First-principles data

zinc blende gallium monophosphide, Sn-on-P substitution (SnP), charge 0, spin 1/2, about C1 symmetry by DD-PBE0 on HSE06 geometries -> total gallium spin population 0.31 electrons, total phosphorus spin population 0.43 electrons, total tin spin population 0.25 electrons